First-principles data

Compound	System	Functional	Remark	Result
hydroxylated m-HfO2(-111) with 2.3 terminal and 2.3 bridging OH groups per nm²	those unreacted O-H bonds that were held in place (3 per cell) around the step O-H* + Si(nPr)Cl3 → O-Si(nPr)Cl2* + HCl, A_cell = 1.3 nm²	finite-field PBEsol	not checked against measurements; the product may have lower forms; each bond is taken as a local mode	sum of the infrared intensities of their stretching vibrations after the step, for light polarized along the surface normal 46 km/mol
otherwise hydrogen-terminated Si(110) surface	those unreacted Si-H bonds that were held in place (7 per cell) around the step SiHCl3(g) → SiCl3* + H* (at two bonded surface atoms (bare Si and bare Si)), A_cell = 1.3 nm²	finite-field PBEsol	not checked against measurements; each bond is taken as a local mode	total IR int. of their str. modes (before step, out-of-plane E-field) 49 km/mol
a-InGaZnO4 with 6.9 surface OH sites per nm²	those unreacted O-H bonds that were held in place (3 per cell) around the step O-AlCl2* + H2O → O-AlCl(OH)* + HCl (earlier: AlCl3 monomer binds at O-H and loses Cl as HCl), A_cell = 1.2 nm²	finite-field PBEsol	not checked against measurements; one small patch, and a learned potential made the glass; each bond is taken as a local mode	total IR int. of their str. modes (before step, out-of-plane E-field) 45 km/mol